{"compound": "c-silicon", "system": "interstitial Mn, charge +1, spin 2, about C3v symmetry, nucleus: Si with 4 Si at 2.35 to 2.43 Å and 1 Mn at 2.78 Å, 2.78 Å from the atom with the most spin, mean of 3 alike", "method": "DFT-HSE06", "remark": "the isotropic part lacks core polarization", "²⁹Si HFC Axx (principal value of smallest magnitude) [MHz]": -1.80, "²⁹Si principal hyperfine coupling constant (intermediate in magnitude) [MHz]": -2.58, "largest-magnitude principal value of the ²⁹Si hyperfine tensor [MHz]": -3.63}